DFT results

S/Mo(100) at a coverage of 10.1 atoms/nm², recoil ejection of Mo from the surface, 0 K, 0.79 nm² cell, one trajectory: Mo kicked outward along the normal with 11.1 eV, 9 Mo-Mo and 4 Mo-S bonds to the surface, 1.56 Å below the topmost atom by r2SCAN molecular dynamics → spin moment inside the atomic spheres of the molybdenum at 107.43 fs 4.22 Bohr magnetons, spin moment inside the atomic spheres of the molybdenum at 132.28 fs 4.37 Bohr magnetons, spin moment inside the atomic spheres of the molybdenum at 157.76 fs 4.47 Bohr magnetons, spin moment inside the atomic spheres of the molybdenum at 187.49 fs 4.48 Bohr magnetons, spin moment inside the atomic spheres of the molybdenum at 221.46 fs 4.53 Bohr magnetons